- Hf$_3$ZrN$_4$ (space group Cmmm), +1% biaxial strain parallel to (001): PBE longest distance from N to its first shell of neighbours 2.333 Å, strain normal to the (001) plane -0.684 %
- CoC$_2$N$_2$S$_2$, 2D form: MACE-MPA-0 (machine-learned potential) lowest optical phonon at the zone centre (negative if imaginary) 151.7 cm⁻¹
- Sr$_2$HfSnO$_6$ (space group P4/mmm): PBEsol volume 13.6 Å³/atom
- Sc$_3$AlN$_4$ (space group P4/mmm): PBE volume 10.9 Å³/atom
- PbSi2N4 (space group P21/m): r²SCAN (remark: doubtful) hole mass (harmonic mean over directions) 1.582 m_e
- In$_3$GaSe$_2$S$_2$ (space group P3m1): PET-MAD-S 1.6+D3(BJ) (machine-learned potential) elastic constant C44 10.10 GPa
- Pb$_2$HfTiO$_6$ (space group P4mm), -1% biaxial strain parallel to (001): PBE calculated smallest direct gap 2.816 eV
- bismuth antimonide (space group Pm$\bar{3}$m): r²SCAN mean Fermi velocity 13.19 10⁵ m/s